Simulation summary

A Zn atom (neighbours O at 1.92, 1.97 and 2.03 Å; nearest metal Ga at 2.87 Å; 3.82 Å from the defect) at an O vacancy holding one H (charge 0; as H on metal; the missing O was bonded to 1 Ga and 3 Zn; nearest metals Ga at 1.6 Å, Zn at 1.8 Å, Zn at 2.2 Å, Zn at 3.7 Å and Zn at 3.8 Å) in a-InGaZnO$_{4}$ at a low density of 4.75 g/cm³ was studied in r²SCAN (remark: a learned potential made the glass; this form is never the stable one in HSE06), where its s-orbital spin population in the atom's PAW sphere equals 0.029 electrons, its p-orbital spin population in the atom's PAW sphere equals 0.033 electrons and its d-orbital spin population in the atom's PAW sphere equals 0.017 electrons.